Simulation summary

| Crystal | Space group | Theory | Result |
|---|---|---|---|
| RbRhIrSb<sub>2</sub> | I-4m2, No. 119 | r2SCAN+rVV10 | intraband plasma frequency 3.16 eV; RMS Fermi velocity 5.80 ×10⁵ m/s; figure of merit ρ<sub>0λ</sub> 29.4 ×10⁻¹⁶ Ω m²; ħω_p,min 1.85 eV; Drude plasma energy (maximum over directions) 3.64 eV; product of bulk resistivity and mean free path (ρ<sub>0λ</sub>) along the optimal axis 22.0 ×10⁻¹⁶ Ω m² |
| HgCl2·H2O | Cmc21 | r2SCAN + spin-orbit coupling | valence-band spin splitting 5 meV; conduction band spin-splitting energy 0.00 meV |
| Ra<sub>2</sub>MgMoO<sub>6</sub> | Fm-3m, No. 225 | r²SCAN | mean Bader charge on radium atoms 1.63 e; mean Bader charge on magnesium atoms 1.77 e; mean Bader charge on molybdenum atoms 2.81 e; mean Bader charge on oxygen atoms -1.31 e |
| K<sub>2</sub>Au | I4/mcm, No. 140 | r²SCAN | intraband plasma frequency 2.62 eV; RMS Fermi velocity 5.06 ×10⁵ m/s; figure of merit ρ<sub>0λ</sub> 36.9 ×10⁻¹⁶ Ω m²; ħω_p,min 2.28 eV; Drude plasma energy (maximum over directions) 3.18 eV; product of bulk resistivity and mean free path (ρ<sub>0λ</sub>) along the optimal axis 26.4 ×10⁻¹⁶ Ω m² |
| L12 Ni3Sn | Pm-3m | r²SCAN | bulk elastic modulus 187 GPa |
| Fe<sub>6</sub>Si | R-3m, No. 166 | r²SCAN | first-neighbor distance r(Fe–Fe) 2.43 Å; Fe–Si nearest-neighbor distance 2.47 Å |
| MgGa<sub>12</sub> | Im-3, No. 204 | r²SCAN | Re ε<sub>r</sub> at 633 nm wavelength -52; optical dielectric constant (imaginary part, 633 nm) 19 |
| PdTi4S8 | R-3m | r²SCAN | ε<sub>2</sub> at 0.5 eV excluding the intraband (Drude) term 23; ε<sub>2</sub> at 0.75 eV excluding the intraband (Drude) term 18; ε<sub>2</sub> at 1 eV excluding the intraband (Drude) term 11; ε<sub>2</sub> at 1.25 eV excluding the intraband (Drude) term 11; ε<sub>2</sub> at 1.5 eV excluding the intraband (Drude) term 13; ε<sub>2</sub> at 2 eV excluding the intraband (Drude) term 9.0 |